First-principles data

We ran SOGGA on AgPdY2 (space group Amm2) and found that its computed E_g is 0.0 eV.
When MgAl2O4 (space group Imma) is calculated with MN12-SX, the computed E_g is 7.0 eV.
We ran HSE06 hybrid DFT on InPdIrHf (space group F-43m) and found that its computed E_g is 0.0 eV.
When ZrSi2C3 (space group Pmm2) is calculated with HSE03, the computed E_g is 0.7 eV.
We ran HSE06 hybrid DFT on AuAlF6 (space group R-3) (on the lattice of CuAlF6) (remark: doubtful: a missing or small moment may come from starting with too little spin, or none) and found that its computed E_g is 0.0 eV.
We ran r²SCAN+SOC on Ag4SrSb2 (space group R-3m) (+1% uniaxial strain parallel to [11-20]) and found that its computed E_g is 0.0 eV.
When bromellite (BeO) (sheared by +5.4% between the [0001] and [1-100] axes) is calculated with DFT (PBEsol), the computed E_g is 7.3 eV. When unstrained BeO (P63mc) is measured, the band gap is 10.6 eV.
We ran HSE06+D3(BJ) on HfSeTe (space group P3m1) (+1.2% uniaxial strain parallel to [11-20]) and found that its computed E_g is 0.0 eV.
When PbSi7C2Ge6 (space group Imm2) (+0.8% uniaxial strain parallel to [001]) is calculated with HSE06 hybrid DFT, the computed E_g is 0.0 eV.
When HgMg3Te4 (space group P-43m) is calculated with DFT (PBEsol), the computed E_g is 1.2 eV.
When Ag2ZnAuLa2 (space group Cm) is calculated with HSE03, the computed E_g is 0.0 eV.
When Co2ZrP2 (space group P-3m1) (uniaxial [11-20] strain of +3%, laterally clamped) is calculated with LAK, the computed E_g is 0.0 eV.
We ran r²SCANh on zinc-blende BP (-1.2% uniaxial strain parallel to [001]) and found that its computed E_g is 1.7 eV. Experimentally, unstrained BP (zincblende, F-43m) has a band gap of 2.1 eV (300 K).
When GaAlFe (space group Fdd2) is calculated with HSE06 hybrid DFT, the computed E_g is 0.8 eV.
When Mg4Na2Cs2As3P (space group I4mm) (at p = 2 GPa) is calculated with HSE12s, the computed E_g is 1.6 eV.
When ThCdAg2Te4 (space group P2/m) is calculated with HSE06 hybrid DFT, the computed E_g is 0.7 eV.
We ran DFT (PBEsol) on Al6AgIrTi (space group P4mm) and found that its computed E_g is 0.0 eV.
We ran HSE06 hybrid DFT on AlTi2N (space group P63/mmc) (sheared by +2.25% between the [0001] and [11-20] axes) and found that its computed E_g is 0.0 eV. Experiment gives unstrained AlTi2N (MAX phase, P63/mmc) a band gap of 0 eV (a metal, no gap).
We ran r²SCAN+D4 on Bi2SrO6 (space group P-31m) and found that its computed E_g is 1.8 eV. Measurements on it find an optical gap of 1.93 eV (diffuse reflectance).
When Be4MgS2Se3 (space group Imm2) (lattice fixed to that of CdBe4S2Se3) is calculated with r²SCAN+D4, the computed E_g is 3.0 eV.
We ran MS-PBEl on WHf2Zr (space group P4/mmm) (lattice fixed to that of ZrTi2W) and found that its computed E_g is 0.0 eV.
We ran DFT (PBEsol) on B2 TiAl (space group Pm-3m) and found that its computed E_g is 0.0 eV. In experiments on TiAl (phase not stated), the band gap is 0 eV (metallic, no gap).
When KNbO3 (space group Amm2) is calculated with HSE06 hybrid DFT, the computed E_g is 3.4 eV.
When SnTa3 (space group P4/mmm) is calculated with N12, the computed E_g is 0.0 eV. In the lab, SnTa3 (A15, Pm-3n) shows a band gap of 0 eV (a metal, no gap).